DFT results

H2Sr [Fm-3m] by LDA -> calculated smallest direct gap 2.541 eV
Ga2AlSb3 [C2221], (110) surface, 5.8 Å film by HSE06@PBE -> calculated band gap 0.64 eV
ZrSi5N8 [I-4], neutral N vacancy (next to 3 Si), 28-atom cell, from the pure elements by vdW-DF-cx (remark: doubtful: it includes the strain energy of another functional's geometry) -> defect formation energy 5.16 eV
CoNiSi4 [R-3m] by LDA -> density of states within about 0.4 eV of the Fermi level 0.192 states/eV per atom
8H-SZn [P6_3mc], phosphorus dopant on a sulfur site (site 3 of 4), P doping level: 12.5% by r²SCAN -> calculated widest gap near the Fermi level 1.512 eV, calculated gap between filled and empty levels 0.000 eV [experimental value: undoped SZn (8H, P63mc): band gap = 3.83 eV]
fluorite-type PtSn2(111) slab, 15.1 Å thin film by GGA-PBE -> work function 4.05 eV
IrO2 [P4_2/mnm], bismuth dopant on an iridium site, on 1 of 8 sublattice sites by GGA-PBEsol -> lattice constant a 4.559 Å, lattice constant c 3.211 Å, mean distance from the doped site to its 6 nearest neighbours 2.158 Å, change in volume per atom 4.827 %
Ga2AlP3 [P3m1], (11-20) surface, 7.8 Å film by PET-MAD-S 1.6 (machine-learned potential) -> surface energy 0.92 J/m²